crystal & system & method & remark & core-level In 3d binding-energy shift (relative to its element's mean in the defect-free film) [eV] \\
\hline
amorphous InGaZnO4 of low density (4.75 g/cm³) & In atom (with a share of the trapped electrons; neighbours O at 2.15, 2.17, 2.19 and 2.58 Å; nearest metal Ga at 2.65 Å; 1.97 Å from the defect) at an O vacancy holding one H (charge -1; as H on metal; the missing O was bonded to 2 In and 1 Ga; nearest metals Ga at 1.9 Å, In at 2.0 Å, In at 2.2 Å, Zn at 3.3 Å and Zn at 3.4 Å) & HSE06 ΔSCF on r2SCAN geometries & not checked against measurements; a learned potential made the glass; the structure isn't a minimum in HSE06; metals trap two of the electrons, and in HSE06 such forms are almost never as stable as charge +1; without the cell's charged background, about 0.2 eV higher per unit of positive charge & 0.09 \\